Calculated properties

AlMe3 adsorbed on Si(111), with one OH on each top Si atom, coverage 0.87 per nm², intact
functional: r2SCAN+rVV10
remark: an idealized termination
ΔE_vac on adsorption: 0.74 eV

W_5 cluster on the clean distorted cubic TaN(100) surface, lowest-energy flat-lying configuration
functional: DFT-PBEsol
remark: a soft, vacancy-free slab, unlike the real crystal
shortest W-W distance in the cluster: 2.47 angstrom
nearest-neighbour distance to surface N: 1.97 angstrom
cluster net charge from Bader analysis: 0.41 e
m_s of the cluster (Hirshfeld, net): 0.0 Bohr magnetons
binding energy of the cluster to the surface, relative to the free cluster in the same frozen geometry (positive if bound): 17.50 eV

Ge(001)-2x1:H, reaction Si2H6(g) + H* → SiH3* + SiH4(g) (exchange with a surface group; the two bonds swap partners) at a surface Ge atom, A = 2.56 nm² per surface cell
functional: rev-vdW-DF2//r2SCAN+rVV10
remark: not checked against measurements
ΔE_ads before reaction (negative if bound): -0.34 eV
reaction energy from separated reactants to separated products: -0.44 eV
energy of the adsorbed products relative to the separated reactants, before desorption: -0.61 eV
ΔE_des of the gaseous product: 0.17 eV

gas-phase dissociative ionization e⁻ + SiH2(tBu) → SiH(tBu) + H⁺ + 2 e⁻
functional: ωB97M-V//ωB97X-D3(BJ)
remark: not checked against measurements
minimum energy thermochemically required for the reaction at 0 K: 16.20 eV

amorphous ternary oxide containing indium and gallium in a mole ratio of 2 to 1, H atom (neighbours Ga at 1.81 Å (which has 5 O), In at 1.83 Å (4 O); nearest O at 2.46 and 2.52 Å) at interstitial H (charge -1; as H on metal; nearest metals Ga at 1.8 Å, In at 1.8 Å, In at 2.9 Å, Ga at 3.0 Å and Ga at 3.3 Å)
functional: LAK on r2SCAN geometries
remark: such values missed their lab check, which had only other elements; a learned potential made the glass; usually not the lowest form at this charge
²H quadrupolar coupling constant (C_Q): 0.070 MHz
EFG asymmetry parameter η: 0.15

Rh-for-Ta substitution in amorphous Ta4N, unweighted average over sites
functional: RPBE on r2SCAN geometries
remark: not checked against measurements; a learned potential made the glass
energy of substitution with Rh and Ta chemical potentials taken from the bulk elements: -0.10 eV

H2O adsorbed on a (10-15) ruthenium surface already carrying 1.8 acetylacetonate groups per square nanometer, 1.69 nm² cell, acac: acetylacetonate
functional: rev-vdW-DF2
d(O_ads–Ru_surf), shortest: 2.18 angstrom
longest O-H bond length in the adsorbate: 1.03 angstrom

amorphous In-Ga-Zn oxide (In:Ga:Zn = 2:1:2), Ga atom (bonded to 5 O; 3.61 Å from the defect) at an O vacancy (charge +2; the missing O was bonded to 2 In and 1 Zn; nearest metals In at 2.1 Å, In at 2.4 Å, Zn at 2.7 Å, Ga at 3.1 Å and Zn at 3.4 Å)
functional: HSE06 on r2SCAN geometries
remark: such values missed their lab check; a learned potential made the glass
⁷¹Ga quadrupolar coupling constant C_Q: -17.3 MHz